GaInSeS [P-3m1], at 300 K / r2SCAN+rVV10 / lattice thermal conductivity 14 W/(m K) / isotopically pure lattice thermal conductivity 14 W/(m K) / lattice thermal conductivity in 100 nm grains 7.0 W/(m K) / lattice thermal diffusivity 9.1 mm²/s / isochoric heat capacity 1.51 MJ/(m³ K) / heat capacity weighted anharmonic linewidth percent of frequency 0.57